Simulation summary

Task: estimate the r²SCAN result for BaZn2 [Imma].
Answer: unscreened plasma energy of free electrons 3.62 eV, least unscreened plasma energy over polarisations 3.34 eV, lowest plasmon 10.09 eV, plasmonic quality −ε1/ε2 at 633 nm 0.03, sunlight absorbed by an opaque piece 38 % and daylight through a 10 nm film 24 %